- EtSH adsorbed on hydroxylated monoclinic ZrO2(-111), with 4.5 bridging OH per nm², coverage 0.75 per nm², intact: r2SCAN+rVV10 (remark: at best metastable, as a reacted form is lower in r2SCAN+rVV10) min. d(S–Zr), adsorbate S to surface Zr 2.90 Å, shortest H-bond distance r(H···O), adsorbate S-H donor 2.08 Å, largest Δd(S-H) on adsorption 0.013 Å